Simulation summary

| Compound | Space group | Theory | Reflectance at 589 nm [%] | Refractive index at 589 nm | Extinction coefficient at 589 nm | Refractive index at 193 nm | Extinction coefficient at 193 nm |
|---|---|---|---|---|---|---|---|
| Ba₄IrS₆ | R3̄c, No. 167 | DFT (PBEsol) | 26.36 | 3.059 | 0.375 | 1.914 | 1.609 |